Calculated properties

1. Sc2Rh5SnSi2 (P4/mbm, No. 127): r²SCAN average volume per atom 15.6 Å^3/atom
2. C8H12Cl2O4 (P21/c, No. 14): r2SCAN+rVV10 average volume per atom 9.8 Å^3/atom
3. AcRuOsSi2 (I-4m2, No. 119): r²SCAN average volume per atom 19.0 Å^3/atom
4. Yb2Ag7 (Cmcm): r²SCAN average volume per atom 20.1 Å^3/atom